Calculated properties

| formula | space group | system | theory | result | measured |
|---|---|---|---|---|---|
| Ag3PS3 | R3c | on the lattice of Ag3AsS3 | HSE06@PBE | calculated smallest direct gap 2.701 eV | - |
| TiRu3Al6 | Amm2 | at 5 GPa | SevenNet-l3i5 (machine-learned potential) | volume 13.9 Å³/atom | - |
| iron(III) oxide | R-3c | - | LDA | net magnetic moment 0.40 μB/atom | Fe2O3 (γ, Fd-3m): saturation moment per atom = 0.49 μB (approximate) |
| NaBiS2 | R-3m | at 3 GPa | PET-OMat-S+D3(BJ) (machine-learned potential) | volume 21.9 Å³/atom | - |
| NbW$_3$CN$_3$ | Cm | +3% biaxial strain in the (001) plane, other dimensions held | PBE | density of states within about 0.2 eV of the Fermi level 0.401 states/eV per atom; energy relative to the unstrained cell 48.75 meV/atom; mean in-plane stress, positive in tension 23.91 GPa | - |
| CrVTe$_4$ | P-6m2 | - | rev-vdW-DF2 | volume 24.3 Å³/atom | - |
| KLaTi$_2$O$_6$ | Amm2 | - | PBEsol | longest distance from O to its first shell of neighbours 2.001 Å | - |
| Pt$_3$Cd$_7$ | Im-3m | - | PET-OMAD-S (machine-learned potential) | lowest optical phonon at the zone centre (negative if imaginary) 15.79 cm⁻¹ | - |
| PtPdSi | Pm | +2.25% biaxial strain in the (001) plane | PBEsol | longest distance from Pt to its first shell of neighbours 2.926 Å; strain normal to the (001) plane -3.069 % | - |
| ordered Ca$_{0.5}$Sr$_{0.5}$SnSe$_3$ | P4/mmm | - | vdW-DF | density of states within about 0.2 eV of the Fermi level 0.495 states/eV per atom | - |
| GeSSe | P-3m1 | - | PBE+D3(BJ) | volume 20.8 Å³/atom | - |
| ScPb2PSe6 | Fm-3m | - | PET-MAD-S 1.6 (machine-learned potential) | lowest optical phonon at the zone centre (negative if imaginary) -109.3 cm⁻¹ | - |